Task: estimate the PBEsol result for VBiMgO5 [P2_1/c] (+0.8% equibiaxial strain in (001)) (remark: doubtful).
Answer: electron band mass 3.26 m₀

Task: estimate the LDA result for GaB3P4 [P-43m].
Answer: electron band mass 0.24 m₀

Task: estimate the rVV10 result for SnGe4SeTe4 [Cm] (-1% biaxial strain in the (100) plane).
Answer: electron band mass 0.23 m₀

Q: What does r2SCAN give for InAl7P5As3 [Cm]?
A: The electron band mass is 0.35 m₀.

Q: What does r2SCAN+D3(BJ) give for Mg3P2 [P-3m1]?
A: The electron band mass is 0.34 m₀.

Task: estimate the PBE result for an ultrathin sheet of MoV2O8.
Answer: electron band mass 0.95 m₀

Task: estimate the GLLB-SC result for GeSi2O6 [C2/c].
Answer: electron band mass 0.56 m₀

Q: What does PBEsol give for cristobalite-like GeSe2 [I-42d] ([100] axis strained by -2.4%, remaining dimensions unchanged)?
A: The electron band mass is 0.48 m₀.

Q: What does PBEsol give for Al2InScO6 [P-3m1] (at a pressure of 3 GPa)?
A: The electron band mass is 0.44 m₀.

Task: estimate the PBE result for Zr2ScKO6 [P4/mmm].
Answer: electron band mass 0.90 m₀

Task: estimate the LDA result for CsCl-type TlI [Pm-3m].
Answer: electron band mass 0.26 m₀

Task: estimate the r2SCAN+D4 result for S [P3_221] (-0.75% equibiaxial strain in (0001)).
Answer: electron band mass 0.63 m₀

Q: What does LDA give for NbTaLi2O6 [R-3]?
A: The electron band mass is 0.59 m₀.

Task: estimate the r2SCAN result for GaIn2Sc2N5 [Cm] (under +3% shear between [100] and [010]).
Answer: electron band mass 0.22 m₀

Q: What does PBE give for Al2Sc4InYN8 [Cm]?
A: The electron band mass is 0.36 m₀.

Task: estimate the PBEsol result for Ti2ZrBa3O9 [Pmm2] ([001] axis strained by +2%, remaining dimensions unchanged).
Answer: electron band mass 0.72 m₀

Q: What does r2SCAN give for CdSnSiGeO7 [P1] (+1.2% uniaxial strain along [010])?
A: The electron band mass is 0.32 m₀.

Task: estimate the r2SCAN result for BaLaAlO4 [I4mm].
Answer: electron band mass 0.64 m₀

Q: What does LDA give for ZrHf3O8 [P-42m] (-1% axial strain in the [001] direction)?
A: The electron band mass is 0.79 m₀.

Q: What does PBEsol give for InBN2 [P3m1]?
A: The electron band mass is 0.17 m₀.

Task: estimate the PBE+D3 result for Zn3CdS2Te2 [P-4m2].
Answer: electron band mass 0.10 m₀

Q: What does PBE give for a sheet of HfSe2?
A: The electron band mass is 0.34 m₀.

Task: estimate the LAK result for Hf3Sr2BaO9 [P-3m1].
Answer: electron band mass 0.49 m₀

Q: What does PBE+D3(BJ) give for La2S2Se [P-3m1]?
A: The electron band mass is 0.78 m₀.

Task: estimate the PBE result for KLaO2 [R-3m] (+2.4% biaxial strain in the (10-10) plane).
Answer: electron band mass 0.48 m₀

Q: What does LDA give for ZnHgPI [Pmm2] (+2% biaxial (001) strain at constant perpendicular cell length)?
A: The electron band mass is 0.15 m₀.

Q: What does PBEsol give for α-Li3N (remark: doubtful)?
A: The electron band mass is 0.31 m₀.

Q: What does PBEsol give for an ultrathin sheet of Hf2Se3S (uniaxial strain of +1.6% parallel to the shortest primitive vector)?
A: The electron band mass is 0.31 m₀.

Task: estimate the LDA result for SnZn2S3 [P3m1] (remark: doubtful: the gap is so narrow that the bands may be inverted).
Answer: electron band mass 0.58 m₀

Task: estimate the r2SCAN result for Ge2HfTiO6 [Amm2] (remark: doubtful).
Answer: electron band mass 1.59 m₀

Task: estimate the PBEsol result for InSc2YN4 [Pmm2] (-1% equibiaxial strain in (001)).
Answer: electron band mass 0.25 m₀

Q: What does PBE give for TaBiSe4 [C2/c]?
A: The electron band mass is 0.38 m₀.